## ScZr₃Si₄ (scandium zirconium silicide) [Imm2], (100) facet, 5.7 Å film
LDA results
workfunction: 3.71 eV

## hexagonal cadmium telluride (101̄0), 15.9 Å film
PW91 results
EA: 4.19 eV
experiment: CdTe (F-43m): electron affinity = 4.5 eV (300 K)

## o-silicon phosphide, nanosheet, 1 layer
PBE+D3(BJ) results
mean nearest-neighbour distance: 2.265 Å
thickness between the outermost atoms: 4.734 Å
a: 3.503 Å
lattice parameter b: 20.27 Å

## Nb5V2 [C2/m], (100) surface, 13.9 Å film
r2SCAN results
density of electronic states g(E) within roughly 0.2 eV on either side of the Fermi level: 1.235 states/eV per atom